Calculated properties

## Al_Zr at the 180° domain wall on (100) in polar orthorhombic ZrO₂ (space group Pca2_1), same tetragonal distortion in both domains, no polar-layer offset, q = -1, defect at nonpolar parent coordinates (0, 0, 0), 51 Å² of DW per defect, DW motion without O leaving its cation tetrahedron
r2SCAN on r2SCAN+rVV10 geometries results
remark: not checked against measurements; the fixed cell favours places midway through a step; depends on the cell's width; uncorrected for its images' field, which can attract the wall
overall activation energy for the domain wall to cross the defect, easier direction: 0.309 eV
Ea for domain-wall motion past the defect (overall, hard direction): 0.319 eV